transition-state theory on ωB97M-V//r2SCAN+rVV10 predicts that the reaction MeSH → SMe* + H* (by S-H scission, opening one of the surface's Si-O bonds; MeSH = methanethiol) on methylated amorphous SiO2 (a model of SiOCH), with 2.8 Si-CH3 and 1.4 OH per nm² (1.45 nm² cell, gas at 10 Pa) (remark: r2SCAN+rVV10 missed its lab check on sticking probabilities; one patch of a glass that a learned potential made; the slab may have a lower form) has a kB T² d ln k/dT for the reaction from the adsorbed state at 250 °C of 1.54 eV, a log10 of the forward rate constant from the adsorbed state (s⁻¹) at 250 °C of -3.4, a log10(k_rev/s⁻¹) at 250 °C of 1.4 and a log10 of the gross forward rate per site in s⁻¹ at 250 °C, not corrected for the reverse reaction of -10.3.